DFT results

At the r2SCAN+rVV10 level, a single Ag adatom on Ta(110) under 3% of biaxial compression shows a distance to the nearest Ta atom (at the easiest hop's saddle) of 2.72 Å, a height above the clean surface's outermost atom (at the easiest hop's saddle) of 2.28 Å, a Bader charge (at the easiest hop's saddle) of -0.33 e and a magnitude of its Hirshfeld spin moment (at the easiest hop's saddle) of 0.00 μB.
At the r2SCAN+rVV10 level, an isolated Au adatom on the bare TaC(100) surface shows a distance to the nearest Ta atom (at its lowest site) of 2.80 Å, a height above the clean surface's outermost atom (at its lowest site) of 2.23 Å, a Bader charge (at its lowest site) of -0.52 e and a magnitude of its Hirshfeld spin moment (at its lowest site) of 0.00 μB.